Computed values

- orthorhombic Ni2BaP4: r²SCAN barium 5p occupation number per atom 6.0, centroid of the occupied Ba 5p PDOS (EF = 0) -13.41 eV, nickel 3d occupation number per atom 8.9, centroid of the occupied Ni 3d PDOS (EF = 0) -2.41 eV, phosphorus 3p occupation number per atom 3.7, centroid of the occupied P 3p PDOS (EF = 0) -4.55 eV
- ZnCr2Se4O12 (Pc, No. 7): r2SCAN+U oxygen 2p occupation number per atom 4.9, occupied O 2p band center relative to the valence band maximum -3.63 eV
- SnAuMgSc (Pmmm, No. 47): r²SCAN tin 5p occupation number per atom 3.5, centroid of the occupied Sn 5p PDOS (EF = 0) -2.95 eV
- AlMn6Ge (Pm-3, No. 200): r²SCAN manganese 3d occupation number per atom 5.7, centroid of the occupied Mn 3d PDOS (EF = 0) -2.83 eV, aluminum 3p occupation number per atom 2.9, centroid of the occupied Al 3p PDOS (EF = 0) -3.11 eV, germanium 4s occupation number per atom 1.5, centroid of the occupied Ge 4s PDOS (EF = 0) -9.51 eV
- Pt6Mg5Sc (Cmmm, No. 65): r²SCAN scandium 3d occupation number per atom 1.9, centroid of the occupied Sc 3d PDOS (EF = 0) -3.30 eV, platinum 5d occupation number per atom 9.3, centroid of the occupied Pt 5d PDOS (EF = 0) -3.54 eV
- ThScZn2Ga2 (P-3m1): r²SCAN zinc 3d occupation number per atom 9.9, centroid of the occupied Zn 3d PDOS (EF = 0) -7.61 eV, gallium 4s occupation number per atom 1.3, centroid of the occupied Ga 4s PDOS (EF = 0) -6.79 eV, gallium 4p occupation number per atom 2.9, centroid of the occupied Ga 4p PDOS (EF = 0) -2.46 eV
- CuRb2Cl3 (Pnma, No. 62): r2SCAN+rVV10 rubidium 4p occupation number per atom 6.0, occupied Rb 4p band center relative to the valence band maximum -10.79 eV, copper 3d occupation number per atom 9.9, occupied Cu 3d band center relative to the valence band maximum -0.56 eV, chlorine 3p occupation number per atom 5.7, occupied Cl 3p band center relative to the valence band maximum -3.64 eV
- Au2Cs6BrCl3 (C2/m, No. 12): r2SCAN+rVV10 chlorine 3p occupation number per atom 5.8, occupied Cl 3p band center relative to the valence band maximum -1.79 eV